{"compound": "Sc2CoAl8", "space_group": "P4/mmm", "system": "neutral C interstitial, 33-atom cell", "method": "DFT (r2SCAN)", "largest shift of a host atom [Å]": 0.122}
{"compound": "Zr6CI12", "space_group": "R-3", "system": "neutral H interstitial, 38-atom cell", "method": "hybrid DFT (HSE06)", "largest shift of a host atom [Å]": 0.246}
{"compound": "InGa3AlSb5", "space_group": "Cm", "system": "neutral In interstitial, 30-atom cell", "method": "DFT (PBEsol)", "largest shift of a host atom [Å]": 2.592}
{"compound": "MgPtPd4", "space_group": "Cmmm", "system": "neutral B interstitial, 36-atom cell", "method": "DFT (r2SCAN)", "largest shift of a host atom [Å]": 0.098}
{"compound": "Ga3NPAs", "space_group": "P3m1", "system": "neutral H interstitial, 48-atom cell", "method": "DFT (r2SCAN)", "largest shift of a host atom [Å]": 0.746}
{"compound": "Cd4SnGeO8", "space_group": "C2/m", "system": "neutral H interstitial, 28-atom cell", "method": "DFT (r2SCAN)", "largest shift of a host atom [Å]": 0.357}
{"compound": "Y4ScP5", "space_group": "I4/m", "system": "neutral P interstitial, 30-atom cell", "method": "DFT (r2SCAN)", "largest shift of a host atom [Å]": 0.647}
{"compound": "Sr3Cr2O8", "space_group": "R-3m", "system": "neutral N interstitial, 26-atom cell", "method": "DFT (r2SCAN)", "largest shift of a host atom [Å]": 0.255}
{"compound": "zirconium gold tin carbide (Zr4AuSnC2)", "space_group": "P-6m2, #187", "system": "neutral C interstitial (C_i), 32-atom host supercell", "method": "DFT (r2SCAN)", "largest shift of a host atom [Å]": 0.230}
{"compound": "In6AlAs5Sb2", "space_group": "P1, #1", "system": "neutral Cu at an interstitial site (Cu_i), 28-atom host supercell", "method": "DFT (r2SCAN)", "largest shift of a host atom [Å]": 0.099}
{"compound": "intermetallic BaCuSn", "space_group": "P-6m2, #187", "system": "neutral Sn interstitial (Sn_i), 24-atom host supercell", "method": "DFT (r2SCAN)", "largest shift of a host atom [Å]": 3.220}
{"compound": "Pb4Sn2S3Te3", "space_group": "P3m1", "system": "neutral Sn interstitial, 48-atom cell", "method": "DFT (r2SCAN)", "largest shift of a host atom [Å]": 1.581}
{"compound": "SnSi3O8", "space_group": "C2, #5", "system": "neutral O vacancy (VO) (site 3 of 4), 24-atom host supercell", "method": "DFT (r2SCAN)", "largest shift of a host atom [Å]": 0.437}
{"compound": "Sr2CoO2Cl2", "space_group": "I4/mmm, #139", "system": "neutral Cl vacancy (VCl), 35-atom host supercell", "method": "DFT (r2SCAN)", "remark": "doubtful: the run may have ended in a false, metastable or unconverged electronic or spin state", "largest shift of a host atom [Å]": 0.150}
{"compound": "barium germanide (Ba3Ge4)", "space_group": "Cmmm, #65", "system": "neutral Ge interstitial (Ge_i), 28-atom host supercell", "method": "DFT (PBEsol)", "largest shift of a host atom [Å]": 0.518}
{"compound": "PtPbAsO6", "space_group": "P312, #149", "system": "neutral Pt interstitial (Pt_i), 27-atom host supercell", "method": "DFT (r2SCAN)", "largest shift of a host atom [Å]": 0.376}
{"compound": "potassium sodium indium phosphide (K2NaInP2)", "space_group": "C2/c, #15", "system": "neutral H at an interstitial site (H_i), 24-atom host supercell", "method": "DFT (PBEsol)", "largest shift of a host atom [Å]": 0.159}
{"compound": "cobalt palladium germanide (CoPdGe4)", "space_group": "R-3m, #166", "system": "neutral H at an interstitial site (H_i), 24-atom host supercell", "method": "DFT (r2SCAN)", "largest shift of a host atom [Å]": 0.294}
{"compound": "cadmium oxide (CdO)", "space_group": "P63mc, #186", "system": "neutral Cd interstitial (Cd_i), 32-atom host supercell", "method": "DFT (r2SCAN)", "largest shift of a host atom [Å]": 1.196}
{"compound": "intermetallic Y2Cu3Zn4Al", "space_group": "P-4m2, #115", "system": "neutral Al interstitial (Al_i), 40-atom host supercell", "method": "DFT (r2SCAN)", "largest shift of a host atom [Å]": 2.240}
{"compound": "Hf4NbCN4", "space_group": "Cm, #8", "system": "neutral O at an interstitial site (O_i), 30-atom host supercell", "method": "DFT (r2SCAN)", "largest shift of a host atom [Å]": 0.339}
{"compound": "TaSi2C3", "space_group": "I-4m2, #119", "system": "neutral H at an interstitial site (H_i), 30-atom host supercell", "method": "DFT (r2SCAN)", "largest shift of a host atom [Å]": 0.140}
{"compound": "intermetallic Pt2Au13", "space_group": "P-1, #2", "system": "neutral Pt interstitial (Pt_i), 30-atom host supercell", "method": "DFT (r2SCAN)", "largest shift of a host atom [Å]": 1.126}
{"compound": "intermetallic La3Pt2Zn4", "space_group": "C2/m, #12", "system": "neutral La interstitial (La_i), 27-atom host supercell", "method": "DFT (r2SCAN)", "largest shift of a host atom [Å]": 1.715}
{"compound": "Nb2MoSi2", "space_group": "P4/mbm", "system": "neutral C interstitial, 30-atom cell", "method": "DFT (r2SCAN)", "largest shift of a host atom [Å]": 0.206}
{"compound": "cesium tantalum bromide (Cs2TaBr6)", "space_group": "Fm-3m, #225", "system": "neutral Ta interstitial (Ta_i), 36-atom host supercell", "method": "DFT (r2SCAN)", "largest shift of a host atom [Å]": 1.130}
{"compound": "Ga7AlN6P2", "space_group": "P3m1", "system": "neutral Al interstitial, 48-atom cell", "method": "DFT (r2SCAN)", "largest shift of a host atom [Å]": 1.449}
{"compound": "Ca3SiO", "space_group": "Pm-3m", "system": "neutral Si interstitial, 40-atom cell", "method": "DFT (r2SCAN)", "largest shift of a host atom [Å]": 1.162}
{"compound": "intermetallic Ta7Ir", "space_group": "Pm-3, #200", "system": "neutral O at an interstitial site (O_i), 32-atom host supercell", "method": "DFT (r2SCAN)", "largest shift of a host atom [Å]": 0.128}
{"compound": "barium titanium lead oxide (Ba3Ti2PbO9)", "space_group": "P-3m1, #164", "system": "neutral Ba interstitial (Ba_i), 30-atom host supercell", "method": "hybrid DFT (HSE06)", "largest shift of a host atom [Å]": 0.855}
{"compound": "beryllium lanthanum chromium sulfide (BeLa3CrS7)", "space_group": "P63, #173", "system": "neutral O at an interstitial site (O_i), 24-atom host supercell", "method": "hybrid DFT (HSE06)", "remark": "not the ground state", "largest shift of a host atom [Å]": 0.935}
{"compound": "CaBiBS4", "space_group": "P-1, #2", "system": "neutral Ca interstitial (Ca_i), 28-atom host supercell", "method": "r²SCAN+D3(BJ)", "largest shift of a host atom [Å]": 2.231}